DFT results

## gas-phase EI fragmentation pathway NiCl<sub>2</sub>(PH<sub>3</sub>) + e⁻ → NiCl(PH<sub>3</sub>) + Cl⁺ + 2e⁻
r²SCAN-D4//ωB97X-D3(BJ) results
remark: not checked against measurements; the double hybrid and the other functionals disagree
thermodynamic energy threshold E<sub>thr</sub> at 0 K: 16.18 eV

## gas-phase dissociative ionization e⁻ + AsCl2(NEtMe) → AsCl2 + NEtMe⁺ (rearranged) + 2 e⁻
B2GP-PLYP-D3(BJ)//ωB97X-D3(BJ) results
remark: not checked against measurements
thermodynamic energy threshold E<sub>thr</sub> at 0 K: 7.77 eV